DFT results

r2SCAN predicts that a Mg3MnTe4(114) slab (P-4m2) has a VBM depth below vacuum of 5.81 eV.
r²SCAN+rVV10 gives TlI (Fm-3m) a ρ of 6.55 g/cm³, an energy relative to competing phases of 20 meV atom⁻¹ and a cohesive energy Ec of 2.61 eV/atom. Experiment gives TlI (Cmcm) a cohesive energy of 2.1 eV per atom. Experiment gives TlI (phase not stated) a density of 7.1 g/cm³ (one of two forms listed, form not named).
r2SCAN gives CaMn3Al9 (C2/m) a magnetic moment per atom of 0.00 Bohr magnetons per atom.
r2SCAN gives MgZnTi2O6 (R3) a shear modulus of 81 GPa and a Young's modulus of 211 GPa.
HSE06 predicts that Ga4GeSb2Se (I-42m) has a calculated direct gap Eg^dir of 0.66 eV.
PBEsol gives a HfTaN(110) slab (P4/nmm) a work function of 3.89 eV.
r²SCAN's bands fitted to HSE06's (with spin-orbit coupling) predicts that wurtzite GaP (P63mc) has an electronic band gap used (HSE06 hybrid functional, spin-orbit effects included) of 2.17 eV.
r2SCAN predicts that KFe2As2 (I4/mmm) has a magnetic moment per atom of 0.00 Bohr magnetons per atom.
r²SCAN+U predicts that BaSrCu4V4O16 (I-42d) has a maximum magnetic moment on an individual atom of 0.71 μB, a μ0M of 0.00 T and a ferromagnetic stabilization energy relative to the lowest competing magnetic order of -14 meV per magnetic atom.
r²SCAN+rVV10, from the Fermi surface predicts that alpha-MoGe2 has an average plasma frequency of 1.31 eV.
r²SCAN+rVV10 gives RbBi4Se7 (C2/m) a ρ of 6.26 g/cm³, an energy relative to competing phases of 24 meV atom⁻¹ and a cohesive energy Ec of 3.04 eV/atom.
DD-r²SCANH with spin-orbit coupling gives SrAgP (P6_3/mmc) an Eg^dir − Eg (DD-r2SCANH) of 0.00 eV.
AMSET without the carriers' screening of phonons (r²SCAN's bands fitted to HSE06's, with spin-orbit coupling) gives In2S3 (R-3c) an AMSET hole drift mobility at T = 600 K of 5 cm² V⁻¹ s⁻¹, a maximum p-type power factor at 600 K from AMSET of 10.9 μW/(cm K²), an AMSET-predicted Seebeck coefficient α at nh = 10¹⁹ cm⁻³ and T = 600 K of 508 μV K⁻¹, a p-type zT_max at 600 K for an assumed κ_lat of 0.49, an AMSET-calculated p-type mobility at 600 K along the axis with the second-highest mobility of 5 cm² V⁻¹ s⁻¹ and a polar optical phonon scattering rate of holes in the pure crystal at 600 K of 280.0 per ps.
r²SCAN+rVV10 predicts that rock-salt ZrSe (Fm-3m) has a volume of 20.3 Å³/atom.
r2SCAN gives Sc5Zr4N10 (C2/m) a magnetic moment per atom of 0.00 Bohr magnetons per atom.
r2SCAN gives Bi24O33(PO4)2 (P222) a formation energy of -1.44 eV/atom.